* trigonal FrV(SO<sub>4</sub>)<sub>2</sub> [P-3]: r2SCAN+U other spins edge below the valence band top 1.56 eV, other spins edge above the conduction band bottom 1.29 eV